Computed values

Q: What does r²SCAN+rVV10 give for monoclinic MgNi$_{2}$Cl$_{6}$ (C2/m) (remark: doubtful)?
A: The average electron effective mass is 2.14 m₀.

Q: What does r²SCAN+D3(BJ) give for rhombohedral COS (R3m) (under biaxial strain of +2% in the (10-10) plane, other dimensions fixed)?
A: The average electron effective mass is 1.73 m₀.

Q: What does optB88-vdW give for C5H8O3 (C2/c)?
A: The average electron effective mass is 3.39 m₀.

Q: What does r2SCAN give for monoclinic Sn$_{2}$BiScSe$_{2}$S$_{3}$ (Cm) (biaxial ε$_{∥}$ = +1.2%, (001) plane)?
A: The average electron effective mass is 0.22 m₀.

Q: What does rSCAN give for rhombohedral SrPdP$_{2}$O$_{6}$ (R3)?
A: The average electron effective mass is 0.68 m₀.

Q: What does HSE06 give for monoclinic CsHTe (P2$_{1}$/m)?
A: The average electron effective mass is 0.41 m₀.

Task: estimate the r2SCAN result for monoclinic MgSbTe$_{2}$Cl (C2/m) (remark: doubtful).
Answer: average electron effective mass 0.27 m₀

Q: What does PBEsol give for cubic SrZrIrAl (F-43m)?
A: The average electron effective mass is 0.23 m₀.

Task: estimate the AK13 result for triclinic C$_{18}$H$_{14}$O$_{2}$Se$_{2}$ (P-1) (biaxial ε$_{∥}$ = +1.5%, (001) plane) (remark: doubtful).
Answer: average electron effective mass 1.99 m₀

Q: What does HSE06+D3 give for triclinic C$_{12}$H$_{12}$N$_{2}$Te$_{2}$ (P-1) (under 6 GPa pressure)?
A: The average electron effective mass is 0.70 m₀.

Task: estimate the LDA result for tetragonal CuCd$_{2}$ScTe$_{4}$ (I-42m).
Answer: average electron effective mass 0.49 m₀

Q: What does WC give for orthorhombic Mg$_{3}$TeSe$_{2}$ (Immm)?
A: The average electron effective mass is 0.25 m₀.

Q: What does rev-vdW-DF2 give for triclinic SnC$_{2}$N$_{2}$Te$_{2}$ (P-1)?
A: The average electron effective mass is 1.12 m₀.

Task: estimate the HSE06+D3(BJ) result for orthorhombic Se (C222$_{1}$) (-2% strain applied along the [010] axis).
Answer: average electron effective mass 0.76 m₀

Q: What does HISS+SOC give for zinc blende MgSe (F-43m)?
A: The average electron effective mass is 0.21 m₀.

Q: What does rev-vdW-DF2 give for trigonal Sr$_{2}$SeI$_{2}$ (P-3m1)?
A: The average electron effective mass is 0.55 m₀.